Crystal & Symmetry & System & Functional & Remark & Result \\
\hline
amorphous In-Zn oxide (In:Zn = 2:1) & - & H atom (neighbours Zn at 1.82 Å (which has 4 O), In at 1.98 Å (5 O); nearest O at 2.27 and 2.45 Å; H at 1.260 Å) at two interstitial H from a split H2 (charge 0; as one H on metal and a hydroxyl; the metals nearest to either H are Zn at 1.8 Å, In at 2.0 Å, Zn at 2.5 Å, In at 2.6 Å and In at 2.6 Å) & LAK on r2SCAN geometries & such values missed their lab check, which had only other elements; a learned potential made the glass & NQCC C_Q for ²H -0.032 MHz; η$_{Q}$ 0.35 \\
zinc blende AlN co-doped with 16.7% Be and 16.7% Si on the cation sites & - & stress-free, Al$_{32}$Be$_{8}$Si$_{8}$N$_{48}$ SQS supercell, one configuration & HSE06 on r2SCAN+rVV10 geometries & this method missed its lab check & computed bandgap (counting any defect levels) 4.05 eV \\
gallium zinc oxide (amorphous, 1 Ga per 5 Zn) & - & O atom (bonded to 1 Ga and 3 Zn; to 1 Ga and 2 Zn without the defect; 3.00 Å from the defect) at an O vacancy holding two H (charge 0; as two H on metals; the missing O was bonded to 4 Zn; nearest metals Zn at 1.6 Å, Zn at 2.1 Å, Zn at 2.1 Å, Zn at 2.7 Å and Zn at 3.5 Å) & r2SCAN & such values missed their lab check; a learned potential made the glass; includes a lasting rearrangement of the glass; the sign means little, as η is near 1 & ¹⁷O quadrupolar coupling constant C_Q 2.64 MHz; η$_{Q}$ 0.94 \\
gallium zinc oxide (amorphous, 1 Ga per 2 Zn) & - & O atom (bonded to 2 Ga and 2 Zn at 1.94 to 2.05 Å), pristine, quenched model 5 & LAK on r2SCAN geometries & such values missed their lab check; a learned potential made the glass & ¹⁷O quadrupolar coupling constant C_Q 2.88 MHz \\
a-InGaZnO$_{4}$ (cooling rate 270 K/ps) & - & O atom (neighbours Ga at 1.83 Å (which has 4 O), Zn at 1.89 Å (4 O), Ga at 1.92 Å (5 O)), quenched sample no. 8, free of defects, convolved with a 1 eV broadening function, energies calibrated on the observed peak of ZnO & r2SCAN with a full core hole & such values missed their lab check; a learned potential made the glass & O K-edge XANES onset energy at σ = 0.25 Mb 532.51 eV; center of mass of the O K-edge XAS spectrum between 528 and 548 eV 538.89 eV; photon energy of the 1st of 4 absorption maxima at the oxygen K edge 534.8 eV; O K-edge photoabsorption peak location (no. 2 of 4) 537.8 eV; energy of the 3rd of 4 peaks in the O K-edge XAS spectrum 540.3 eV; photon energy of the 4th of 4 absorption maxima at the oxygen K edge 544.4 eV \\
the second transition state in the aqueous cleavage of the Ge-Ge bond of Ge(OH)F2-GeH3 (a cluster model of germanium) by OH⁻ & - & 3 further explicit waters, etchant at 1 mol/L, associative path; at this point: Ge-Ge breaks & B3LYP-D4/C-PCM & - & Ge-Ge bond distance (bond to the leaving group) 3.556 Å; magnitude of the imaginary wavenumber 75 cm⁻¹ \\
sapphire (Al$_{2}$O$_{3}$) & - & N$_\text{O}$-Ga$_\text{Al}$ complex, charge 0, spin 1/2, about C1 symmetry, nucleus: Al with 5 O at 1.86 to 2.00 Å and 1 N at 1.89 Å, 1.89 Å from the atom with the most spin & HSE06 & the isotropic part lacks core polarization & a$_{iso}$(²⁷Al) -22.0 MHz; ²⁷Al anisotropic hyperfine constant b (A∥ = a + 2b) 1.47 MHz \\
near-interfacial V_O defect with one N atom added, a-SiO$_{2}$ on a-InGaZnO$_{4}$ & - & 5.6 Å deep in a-SiO$_{2}$, measured from interface 1 & TASK & one site in one model; the same calculation in HSE06 missed its lab check & (+2/0) charge transition level above the VBM of amorphous InGaZnO$_{4}$ 0.30 eV; (0/-1) charge transition level above the VBM of amorphous InGaZnO$_{4}$ 1.96 eV \\
V_O near the interfaces of a HfO$_{2}$/SiO$_{2}$ bilayer on Si(110) & - & in amorphous SiO$_{2}$, 1.9 Å from interface 1 with the upper Si(110) face, site coordinated by 2 Si & r2SCAN & one site in one model; one charge is only metastable; the defect moves or rebonds away from this site; not converged with the cell's size; the same calculation in HSE06 missed its lab check & (+2/0) charge transition level above the Si VBM -0.39 eV \\
cubic Sc$_{2}$O$_{3}$ & - & V$_\text{O}$-N$_\text{O}$ complex, C1 geometry, q = +1 & r2SCAN & - & length of the shortest N–Sc bond at the defect center 1.995 Å; net μ$_{spin}$ 0 μ_B \\
B4 C1 & Cm & K$_\text{i}$ & r2SCAN & a lower state may be missing & number of unpaired electrons in the +1 charge state 0.0; number of unpaired electrons in the 0 charge state 1; K local moment for q = 0 (PAW sphere) -0.01 μ_B \\
atomic N on Pt(111) & - & - & rev-vdW-DF2 & - & net adsorbate charge (Bader partitioning of the electron density) -0.62 e; work function change upon adsorption at one adsorbate per 1.29 nm² -0.01 eV; highest adsorbate normal-mode frequency (harmonic approximation) 524 cm⁻¹ \\
β-Si$_{3}$N$_{4}$ (0001) facet functionalized with OH at 6.0/nm² and NH at 6.0/nm² & - & C atom (in C10H31N5Ta, which has no bond to the surface; bonded to 3 H and N; one of 10 alike) of reacted Ta(NMe2)5 (turned into C10H31N5Ta (with H from the slab, with no bond to the surface)), adsorbate coverage of 0.67 per nm² & r2SCAN ΔSCF on r2SCAN+rVV10 geometries & its lab check passed, but had no case like this; the surface is metastable, as it has a lower form; other products may be lower & C 1s BE (vs. E$_{vac}$ of the adsorbate-free surface, one-point calibration to experiment) 291.88 eV \\
Al1 Os1 & Pm-3m & isolated 0.43 nm thick (111) slab, 5-atomic-layer slab, Al termination on both surfaces, 300 K, current ∥ [1-21] & PBEsol + non-self-consistent spin-orbit coupling on rescaled r2SCAN geometries & not checked against measurements; functionals differ widely on its moments & ballistic-limit G/W 4.93 G₀/nm; ballistic Landauer conductance per cross-sectional area G/A 0.883 ×10¹⁵ S/m²; ballistic conductance per unit area relative to bulk 0.707; (σ/τ)/(σ/τ)_bulk at equal constant τ 0.425 \\
gallium zinc oxide (amorphous, 1 Ga per 1 Zn) & - & O atom (bonded to 3 Ga and 1 Zn; to 2 Ga and 1 Zn without the defect; 2.47 Å from the defect) at an O vacancy holding one H (charge -1; as H on metal; the missing O was bonded to 2 Ga and 1 Zn; nearest metals Zn at 1.7 Å, Ga at 1.9 Å, Zn at 2.5 Å, Zn at 3.0 Å and Ga at 3.1 Å) & HSE06 on r2SCAN geometries & such values missed their lab check; a learned potential made the glass; metals trap two of the electrons; includes a lasting rearrangement of the glass; the sign means little, as η is near 1 & ¹⁷O quadrupolar coupling constant C_Q -3.76 MHz \\
clean InP(110) surface after uptake of 2.0 O atoms/nm² & - & removal of one surface atom as InO(g), lateral cell area of 1.47 nm² & HSE06//r2SCAN+rVV10 & not checked against measurements; a rebuilt layer, which a real surface needn't reach; an upper bound; its electronic state is in doubt & energy of removal at the most favourable site found, using surface ligands where any are needed 7.28 eV \\
gas-phase dissociation Mg(SiMe3)2 → Mg(SiMe3) + SiMe3 & - & - & r2SCAN-D4//ωB97X-D3(BJ) & not checked against measurements & 0 K bond dissociation energy 2.05 eV \\
zincblende GaAs & F-43m & Pt$_\text{Ga}$, charge -2, spin 1/2, about Cs symmetry, nucleus: As with 3 Ga at 2.40 to 2.43 Å and 1 Pt at 2.41 Å, 2.41 Å from the atom with the most spin, mean of 2 alike & HSE06 & the isotropic part lacks core polarization; in a test radical the isotropic part was over 25% off the all-electron value & smallest-magnitude principal value of the ⁷⁵As hyperfine tensor 31.4 MHz; ⁷⁵As A-tensor principal value (second largest in magnitude) 34.0 MHz; ⁷⁵As principal hyperfine coupling constant of largest magnitude 64.7 MHz \\
beta-Ga2O3 & C2/m & Nb on Ga's site, charge +1, spin 1/2, on the Ga site with 6 O at a mean 2.00 Å, about Cs symmetry, nucleus: Nb with 6 O at 1.97 to 2.14 Å, part of the defect and with the most spin & DD-PBE0 on HSE06 geometries & transition-metal guests' couplings missed their lab check; much of the isotropic part may be the PAW potential's error; the PAW potential put a test molecule's isotropic part far off; the orbital term is left out, and may be large & isotropic HFCC of niobium-93 -157 MHz \\
aqueous-phase B–O cleavage of the borosilicate glass model BF$_{2}$–OSi(OH)$_{3}$ by the HF/H$_{3}$O⁺ combination & - & associative mechanism, 3 additional explicit waters, preformed etchant complex at 1 mol/L & r2SCAN-D4/SMD//B3LYP-D4 & this method missed its lab check; the change with temperature is unreliable; rough, as its top isn't a saddle & lg(k/s⁻¹) per bond from Eyring theory at 80 °C and c(preassociated etchant) = 1 mol/L 3.0 \\
surface-bound CH$_{3}$N(CH$_{3}$)CH$_{2}$C(CH$_{3}$)O on aluminum-terminated NiAl(100) & - & - & detailed balance with unit sticking on optB88-vdW//rev-vdW-DF2 & the same calculation in rev-vdW-DF2 missed its lab check on binding energies & base-10 logarithm of the desorption rate constant in s⁻¹ at 200 °C -16.2; base-10 logarithm of the desorption rate constant in s⁻¹ at 300 °C -9.8; base-10 logarithm of the desorption rate constant in s⁻¹ at 400 °C -5.4 \\
indium gallium oxide (amorphous, 1 In per 1 Ga) & - & In atom (bonded to 4 O; 3.32 Å from the defect) at an O vacancy with one H 2.1 Å away (charge -1; as H on metal; the missing O was bonded to 1 In and 2 Ga; the metals nearest to the vacant site are Ga at 1.4 Å, In at 1.7 Å, Ga at 2.5 Å, Ga at 3.4 Å and Ga at 3.4 Å) & HSE06 on r2SCAN geometries & such values missed their lab check, which had only other elements; a learned potential made the glass; the structure isn't a minimum in HSE06; metals trap two of the electrons, and in HSE06 such forms are almost never as stable as charge +1 & quadrupole coupling constant C_Q of ¹¹⁵In -376 MHz \\
selenium-doped cubic BN (space group F-43m), 6.25% N-site substitution, 5.3×10²¹ cm⁻³ & - & periodic neutral impurities, r2SCAN lattice of the undoped host, spin-orbit coupling neglected & LAK on r2SCAN geometries & the same calculation in HSE06 missed its lab check & electron effective mass from the plasma frequency (undoped host, rigid bands, same n) 0.487 m_0; bare plasma frequency ω$_{p}$ of the pristine host under rigid-band n-type doping to the same carrier density 3.88 eV \\
2×1 reconstruction of clean Si$_{0.25}$Ge$_{0.75}$(001) & - & band of the wag of SiH2 bonded to C and Si (mixed with the rock of CH3 bonded to Si; Si-C stretch of CH3 bonded to Si; one mode per cell) at the reacting site after the step SiH3CH3(g) → SiH2CH3* + H* (at the two atoms of one dimer (bare Si and bare Si)), lateral cell size 2.5 nm² & r2SCAN+rVV10 & the product may have lower forms & relative contribution of the named vibration to the band 39 % \\
alpha-Ge & - & F$_\text{i}$-N$_\text{Ge}$ complex, at the measured lattice, charge 0, C1 but nearly Cs symmetry, local vibrational mode: the 2nd highest of 4 & PBEsol & the structure may be metastable in r2SCAN & harmonic mode frequency ω (64-site supercell, Brillouin zone sampled at one point) 550 cm⁻¹ \\
clean Ge(001)-2×1, strained by −3.0% in its plane & - & neutral N atom on Ge's site, 1.20 nm² cell & r2SCAN+rVV10 & this method missed its lab check; may include the trapping of the dopant's carrier & segregation energy from layer 9 to the surface layer, negative if favorable -1.99 eV; third-layer segregation energy between the dimer rows, referenced to the ninth layer, negative if favourable 0.06 eV; segregation energy from layer 9 to layer 4 (between dimer rows), negative if favorable 0.06 eV; fourth-layer segregation energy under a dimer row, referenced to the ninth layer, negative if favourable -0.90 eV; energy change on moving the atom from the ninth to the sixth layer -0.13 eV \\
wurtzite AlN & P6$_{3}$mc & V$_\text{N}$-Y$_\text{Al}$ complex, charge +2, spin 1/2, about Cs symmetry, nucleus: Al with 4 N at 1.86 to 1.91 Å, 2.92 Å from the atom with the most spin, mean of 2 alike & DD-PBE0 on HSE06 geometries & the isotropic part lacks core polarization & a$_{iso}$(²⁷Al) 8.65 MHz; ²⁷Al anisotropic hyperfine constant b (A∥ = a + 2b) 0.69 MHz \\
amorphous SiO$_{2}$ slab bearing 4.1 OH per square nanometer of surface & - & band of the antisymmetric deformation of CH3 bonded to C (mixed with the scissor of CH2 bonded to C and N; 3 modes per cell) at the reacting site after the step (O)2Hf(NEtMe)2* + H2O → (O)2Hf(NEtMe)(OH)* + HNEtMe (earlier: Hf(NEtMe)4 binds at O-H and loses NEtMe as HNEtMe, then the grafted group loses NEtMe as HNEtMe to another O-H), lateral cell size 1.5 nm² & PBEsol & not checked against measurements; one small patch, and a learned potential made the glass; the product may have lower forms; rough, from few k-points & total in-plane IR intensity per cell (both components added) 21 km/mol \\
the gas-phase dissociative ionization e⁻ + Ru(CO)(tBu-dad) → Ru(CO)⁺ + tBu-dad + 2 e⁻ & - & tBu-dad: 1,4-di-tert-butyl-1,4-diazabutadiene & PBE0-D3(BJ)//ωB97X-D3(BJ) & not checked against measurements; a ground state's spin is unsure & thermodynamic threshold energy at 0 K 10.34 eV \\
an extra H atom in amorphous W64B20N16 & - & in one cell, at the most stable site, with nearby atoms W 1.85, W 1.88, B 2.26 Å away, without zero-point energy & PBEsol on rescaled r2SCAN geometries & not checked against measurements; a learned potential made the glass & ΔE$_{sol}$ per atom from H$_{2}$(g) at the lowest-energy site -0.18 eV \\
gaseous LaEt2(OH) & - & name: diethyl(hydroxo)lanthanum & binary-encounter-Bethe (BEB) theory on Hartree-Fock orbitals with an ωB97M-V threshold & not checked against measurements & total ionization cross section at an incident electron energy of 8 eV 0.218 Å²; total ionization cross section at an incident electron energy of 10 eV 1.32 Å²; total ionization cross section at an incident electron energy of 12 eV 2.30 Å²; total ionization cross section at an incident electron energy of 15 eV 4.32 Å²; total ionization cross section at an incident electron energy of 20 eV 8.37 Å²; total ionization cross section at an incident electron energy of 30 eV 13.9 Å² \\
solid vanadium acetylacetonate (V(acac)3) & - & molecular crystal, space group P21/c & r2SCAN+rVV10//rev-vdW-DF2 & the same calculation in rev-vdW-DF2 missed its lab check on differences between like compounds & magnitude of the static lattice energy (vibrations neglected) 147.5 kJ mol⁻¹; enthalpy change on sublimation at 298 K 142.2 kJ mol⁻¹ \\